First-principles data

Compound	Symmetry	Case	Theory	Remark	Result
ZnO (zinc oxide)	-	Tc-on-Zn substitution, charge +3, spin 1, about C3v symmetry, nucleus: O with 4 Zn at 1.90 to 2.00 Å, 4.36 Å from the atom with the most spin, mean of 6 alike	DD-PBE0 on HSE06 geometries	-	a_iso(¹⁷O) -0.81 MHz; electron–nuclear dipolar coupling constant T for ¹⁷O (A∥ = A_iso + 2T) -0.36 MHz; quadrupolar coupling constant χ of oxygen-17 -0.83 MHz; Voronoi atomic spin population ρ 0.003 electrons
m-zirconium dioxide	-	Nb_{Zr}-Fᵢ pair, charge -2, spin 1, about C1 symmetry, nucleus: O with 2 Zr at 2.01 to 2.03 Å and 1 Nb at 2.10 Å, 2.1 Å from the atom with the most spin	r2SCAN on HSE06 geometries	in a test radical the isotropic part was over 25% off the all-electron value	a_iso(¹⁷O) 0.13 MHz; electron–nuclear dipolar coupling constant T for ¹⁷O (A∥ = A_iso + 2T) 0.98 MHz
beta-Ga2O3	C2/m	Ca on Ga's site next to Sn on Ga's site, charge +1, spin 1/2, on the Ga site with 6 O at a mean 2.00 Å and the Ga site with 6 O at a mean 2.00 Å, about C1 symmetry, nucleus: O with 3 Ga at 1.86 to 1.95 Å, 2.76 Å from the atom with the most spin	DD-PBE0 on HSE06 geometries	-	a_iso(¹⁷O) -8.59 MHz; electron–nuclear dipolar coupling constant T for ¹⁷O (A∥ = A_iso + 2T) -7.25 MHz; quadrupolar coupling constant χ of oxygen-17 6.69 MHz; Voronoi atomic spin population ρ 0.038 electrons
MgO	Fm-3m	Na on Mg's site next to a vacancy of Mg, charge -1, spin 1, about C2v symmetry, nucleus: O with 5 Mg at 2.02 to 2.07 Å, 3.08 Å from the atom with the most spin, mean of 2 alike	HSE06	-	a_iso(¹⁷O) -4.05 MHz; electron–nuclear dipolar coupling constant T for ¹⁷O (A∥ = A_iso + 2T) -4.66 MHz; quadrupolar coupling constant χ of oxygen-17 0.89 MHz; quadrupole asymmetry parameter 0.68; Voronoi atomic spin population ρ 0.062 electrons; integrated s spin density inside the atomic PAW sphere 0.002 electrons
monoclinic hafnia	-	F_{O}-Nb_{Hf} pair, charge +1, spin 1/2, on the O site with 3 Hf at a mean 2.08 Å, about C1 symmetry, nucleus: O with 1 Nb at 2.08 Å and 3 Hf at 2.17 to 2.28 Å, 2.08 Å from the atom with the most spin	r2SCAN on HSE06 geometries	in a test radical the isotropic part was over 25% off the all-electron value	a_iso(¹⁷O) -1.76 MHz; electron–nuclear dipolar coupling constant T for ¹⁷O (A∥ = A_iso + 2T) -4.01 MHz
HfZrO₄ (HZO)	Pc	N_{O}-W_{Hf} pair, polar orthorhombic phase, Hf and Zr in alternate (001) planes, charge 0, spin 1/2, on the O site with 2 Hf and 1 Zr at a mean 2.11 Å, about C1 symmetry, nucleus: O with 1 W at 2.01 Å, 1 Hf at 2.05 Å and 1 Zr at 2.19 Å, 2.01 Å from the atom with the most spin	r2SCAN on HSE06 geometries	in a test radical the isotropic part was over 25% off the all-electron value	a_iso(¹⁷O) -2.90 MHz; electron–nuclear dipolar coupling constant T for ¹⁷O (A∥ = A_iso + 2T) -4.49 MHz
diamond (carbon)	-	Ge_{C}-O_{C} pair, charge +1, spin 1/2, about Cs symmetry, nucleus: O with 2 C at 1.47 Å and 1 Ge at 1.77 Å, part of the defect, 2.09 Å from the atom with the most spin	PBEsol on HSE06 geometries	-	a_iso(¹⁷O) -241 MHz; electron–nuclear dipolar coupling constant T for ¹⁷O (A∥ = A_iso + 2T) -10.7 MHz; quadrupolar coupling constant χ of oxygen-17 9.53 MHz; Voronoi atomic spin population ρ 0.090 electrons
α-aluminum oxide	R3̄c	Ru_{Al}, charge +1, spin 1, about C1 symmetry, nucleus: O with 3 Al at 1.86 to 2.02 Å and 1 Ru at 1.95 Å, 1.95 Å from the atom with the most spin	r2SCAN on HSE06 geometries	in a test radical the isotropic part was over 25% off the all-electron value	a_iso(¹⁷O) -6.48 MHz; electron–nuclear dipolar coupling constant T for ¹⁷O (A∥ = A_iso + 2T) 3.96 MHz
HfSiO4	I41/amd	Y on Hf's site next to a vacancy of O, charge 0, spin 1/2, about Cs symmetry, nucleus: O with 1 Si at 1.62 Å, 1 Hf at 2.11 Å and 1 Y at 2.33 Å, 3.5 Å from the atom with the most spin, mean of 2 alike	HSE06	this charge is never the stable one	a_iso(¹⁷O) -4.20 MHz; electron–nuclear dipolar coupling constant T for ¹⁷O (A∥ = A_iso + 2T) -1.85 MHz; quadrupolar coupling constant χ of oxygen-17 -3.28 MHz; quadrupole asymmetry parameter 0.13; Voronoi atomic spin population ρ 0.019 electrons; integrated s spin density inside the atomic PAW sphere 0.001 electrons
rutile germania	-	Ag_{Ge}, charge 0, spin 1/2, about D2h symmetry, nucleus: O with 3 Ge at 1.86 to 1.89 Å, 4.38 Å from the atom with the most spin, mean of 2 alike	HSE06	-	a_iso(¹⁷O) -13.4 MHz; electron–nuclear dipolar coupling constant T for ¹⁷O (A∥ = A_iso + 2T) -4.04 MHz; quadrupolar coupling constant χ of oxygen-17 7.87 MHz; quadrupole asymmetry parameter 0.10; Voronoi atomic spin population ρ 0.022 electrons; integrated s spin density inside the atomic PAW sphere 0.002 electrons
tetragonal rutile tin dioxide	-	Al_{Sn}-N_{O} pair, charge -1, spin 1/2, about C2v symmetry, nucleus: O with 3 Sn at 2.04 to 2.09 Å, 2.74 Å from the atom with the most spin	PBEsol on HSE06 geometries	-	a_iso(¹⁷O) 7.64 MHz; electron–nuclear dipolar coupling constant T for ¹⁷O (A∥ = A_iso + 2T) -1.65 MHz; quadrupolar coupling constant χ of oxygen-17 6.02 MHz; Voronoi atomic spin population ρ 0.002 electrons
alpha-quartz SiO2	P3221	Ga on Si's site next to interstitial Li, charge -1, spin 1/2, about C1 symmetry, nucleus: O with 1 Si at 1.57 Å and 1 Ga at 1.88 Å, 1.88 Å from the atom with the most spin	r2SCAN on HSE06 geometries	this charge is never the stable one; in a test radical the isotropic part was over 25% off the all-electron value	a_iso(¹⁷O) -123 MHz; electron–nuclear dipolar coupling constant T for ¹⁷O (A∥ = A_iso + 2T) -19.4 MHz
bixbyite yttria	-	Ni_{Y}, charge -2, spin 1/2, on the Y site with 6 O at a mean 2.28 Å, about C1 symmetry, nucleus: O with 4 Y at 2.25 to 2.31 Å, 3.64 Å from the atom with the most spin	PBEsol on HSE06 geometries	-	a_iso(¹⁷O) 1.29 MHz; electron–nuclear dipolar coupling constant T for ¹⁷O (A∥ = A_iso + 2T) 0.19 MHz; quadrupolar coupling constant χ of oxygen-17 -0.75 MHz; Voronoi atomic spin population ρ -0.005 electrons
ZrSiO4	I41/amd	N on O's site next to a vacancy of O, charge +2, spin 1/2, about Cs symmetry, nucleus: O with 1 Si at 1.63 Å and 2 Zr at 2.13 to 2.31 Å, 2.72 Å from the atom with the most spin, mean of 2 alike	PBEsol on HSE06 geometries	-	a_iso(¹⁷O) -10.9 MHz; electron–nuclear dipolar coupling constant T for ¹⁷O (A∥ = A_iso + 2T) -6.81 MHz; quadrupolar coupling constant χ of oxygen-17 -2.36 MHz; Voronoi atomic spin population ρ 0.042 electrons